Within SCAN+rVV10, Ta2NbO6 (space group P42/mnm) is found to have a density of states within about 0.4 eV of the Fermi level of 0.287 states/eV per atom. Within optB88-vdW, a Va_S^0 center (site 7 of 9) in Ta2W3S9Se (space group R3m) (vs. pure elements, 45 atoms/cell) (remark: doubtful: it includes the strain energy of another functional's geometry) is found to have a defect formation energy of 3.3 eV. A Va_S^0 center (next to 3 Al and 1 Zn) in ZnAl5S8 (space group I-4m2) (calculated in a cell of 28 atoms) was studied in vdW-DF2, where its density of states within about 0.4 eV of the Fermi level equals 0.173 states/eV per atom. Within LDA, YNi2Zn4 (space group I4/mmm) (remark: doubtful: it includes the strain energy of another functional's geometry) is found to have an energy of formation of -0.3 eV/atom. Within r2SCAN, the (100) facet of LaPtGe3 (space group I4mm) (9.0 Å thick) (remark: doubtful) is found to have a density of states within about 0.2 eV of the Fermi level of 0.272 states/eV per atom. The (10-10) facet of La3IrSn3Ge2 (space group P-62m) (13.2 Å thick) was studied in mBEEF (remark: doubtful: it includes the strain energy of another functional's geometry), where its surface energy equals 0.5 J/m2. A Bi_Br^0 center in CsSrBiBr6 (space group P312) (calculated in a cell of 27 atoms) was studied in HSE06, where its mean outward shift of the defect site's first shell of neighbours equals 0.157 Å and its largest shift of a host atom equals 0.657 Å. Within r²SCAN+rVV10, a Va_Cd^0 center in CdOsF6 (space group R-3) (calculated in a cell of 32 atoms) (remark: doubtful: the run may have ended in a false, metastable or unconverged electronic or spin state) is found to have a density of states within about 0.4 eV of the Fermi level of 0.234 states/eV per atom and a spin polarisation near the Fermi level of -100 %. SrAu2Al2 (space group P4/nmm) was studied in PBEsol, where its density of states within about 0.2 eV of the Fermi level equals 0.436 states/eV per atom. A Zn_In center (site 4 of 6) in In3GaSe2S2 (space group P3m1) (substitution level 1/18) was studied in LDA (remark: doubtful), where its net spin moment of the cell equals 0.000 μB and its largest spin moment on one atom equals 0.000 μB. Within HISS, the (11-20) facet of HgZn4Se2Te3 (space group R3m) (8.5 Å thick) is found to have a computed smallest direct gap of 2.504 eV. Li2CdSiTeSe3 (space group Cm) was studied in PBEsol, where its volume equals 25 Å³/atom. A nanosheet of ScOBr (space group Pmmn) (thickness of 2 layers) was studied in HSEsol, where its ionization energy equals 8.1 eV. Sr3Ag3Zn7Ga (space group P1) (far pair) was studied in r²SCAN+SOC, where its density of states within about 0.4 eV of the Fermi level equals 0.415 states/eV per atom. Within WC, a neutral Ni-on-Fe antisite (next to 3 Co, 4 Fe, 3 Ni and 2 Pd) in Fe6Co2PdNi3 (space group P2/m) (24-atom cell) is found to have a density of states within about 0.4 eV of the Fermi level of 0.893 states/eV per atom, a spin polarisation near the Fermi level of -47.67 %, a net spin moment of the cell of 40.57 μB and a largest spin moment on one atom of 2.673 μB. Within MACE-MPA-0 (machine-learned potential), Cd2SeS (space group Cmmm) is found to have a volume of 30 Å³/atom. Within HSE06, the (10-10) surface of Pd6Cu2Ge (space group P-62m) (12.5 Å film) (remark: doubtful: it includes the strain energy of another functional's geometry) is found to have a surface energy of 1.3 J/m2. A Na_Ba center in Ba2CaS3 (space group P-3m1) (substitution level 1/8) was studied in r2SCAN, where its lattice constant a equals 4.341 Å, its lattice constant c equals 10.69 Å, its mean distance from the doped site to its 6 nearest neighbours equals 3.143 Å and its change in volume per atom equals -1.777 %. A Hf_V center in VPt7Ge2 (space group I4/mmm) (substitution level 1/5) was studied in r2SCAN, where its lattice constant a equals 3.968 Å, its lattice constant c equals 20.32 Å, its mean distance from the doped site to its 12 nearest neighbours equals 2.820 Å and its change in volume per atom equals 0.647 %. Within TASK, the (11-20) facet of Ta2Nb2CN3 (space group P-3m1) (7.7 Å thick) is found to have a density of states within about 0.2 eV of the Fermi level of 0.383 states/eV per atom. Within GFN1-xTB (tight binding), a Va_Si^0 center (site 1 of 5) in GeSi11 (space group P31m) (calculated in a cell of 36 atoms) is found to have a computed gap between filled and empty levels of 0.000 eV. Within r2SCAN, Ru3CoAl4 (space group I4/mmm) is found to have a volume of 13 Å³/atom. Au6Ag2Zn3 (space group C2/m) was studied in PBEsol, where its density of states within about 0.4 eV of the Fermi level equals 0.246 states/eV per atom. Within r²SCAN+D3(BJ)+SOC, the (110) facet of Pd4AuSn (space group C2/m) (14.2 Å thick) is found to have a density of states within about 0.2 eV of the Fermi level of 0.429 states/eV per atom.